Pb₂ZnGe₂O₇ (P4̄2₁m) (at a pressure of 9 GPa) was studied in DFT-PBEsol, where its onset of strong absorption (10 per μm) equals 3.564 eV, its reflectance at 589 nm equals 16.05 %, its refractive index at 589 nm equals 2.337, its extinction coefficient at 589 nm equals 0.004, its refractive index at 193 nm equals 2.216 and its extinction coefficient at 193 nm equals 1.129.